Within DFT-r2SCAN, the La-Pd-Pt compound LaPd₂Pt (space group No. 123) is found to have an E_form of -0.9 eV/atom. calcium vanadium nitride (Ca₂VN₃) (space group No. 36) was studied in r2SCAN + SOC, where its spin-orbit-induced spin splitting in the valence band equals 8 meV, its CB spin splitting equals 6 meV and its conduction-band spin-splitting coefficient α equals 0.05 eV Å. Cs1 Ni1 P1 S4 (space group No. 140) was studied in r2SCAN+rVV10, where its volume equals 30 Å3/atom. Within r2SCAN+U shifted to the HSE06 gap, Rb7Fe2O8 (space group P21/c) is found to have a principal refractive index at 589 nm (axis nearly normal to the ab plane) of 1.75, a refractive index n_b at 589 nm of 1.97 and a 589 nm refractive index along an indicatrix axis inclined at 4° to a of 1.98. Within DFT-r2SCAN, the Ni-Cu-Ga compound NiCuGa₂ (space group No. 62) is found to have an E_form of -0.2 eV/atom. Within DFT-r2SCAN, CoGa2Se4 (space group I-4) is found to have an n-type DOS effective mass of 4.4 mₑ, an effective density of states in the conduction band at 300 K of 2.3e+20 cm⁻³, an E(next same-spin CB) − E(lowest CB) of 0.05 eV, an effective mass (holes) of 1.4 mₑ, a valence-band density-of-states effective mass of 1.8 mₑ and a N_V (300 K) of 6.3e+19 cm⁻³. Within DFT-r2SCAN, Hf2AgAu (space group P4mm) is found to have a mean ε2 over 800–2500 nm (interband only, no Drude term) of 14. H8 Mo1 N2 O4 (space group No. 12) was studied in r2SCAN+rVV10, where its O 2p orbital occupancy per atom equals 4.8 and its DOS-weighted average of E − E_VBM over occupied O 2p states equals -1.34 eV. Within r2SCAN+rVV10, silver magnesium chloride (Ag₅MgCl₁₂) (space group No. 12) is found to have an opposite-spin valence band edge below the VBM of 0.08 eV and an opposite-spin conduction band edge above the CBM of 0.07 eV. strontium manganese nitride (Sr₄MnN₄) (space group No. 62) was studied in DFT-r2SCAN, where its bandgap pressure coefficient α_P equals -6.1 meV/GPa, its computed slope of E_g versus the natural logarithm of volume equals 0.32 eV, its computed direct-gap volume deformation potential a_V equals 0.41 eV, its fractional change in magnetic moment per fractional change in volume equals 0.48 and its B equals 52.9 GPa. Cl8 Ge2 K1 V1 (space group No. 2) was studied in r2SCAN+U+rVV10, where its N_V (300 K) equals 9.5e+19 cm⁻³, its separation of the two highest valence bands in the VBM spin channel equals 0.19 eV and its energy distance to the opposite-spin VBM equals 0.45 eV. Within DFT-r2SCAN, Mg3ZrPt4 (space group P4/mmm) is found to have an average Bader charge of Mg of 1.62 e, an average Bader charge of Zr of 1.62 e and an average Bader charge of Pt of -1.62 e.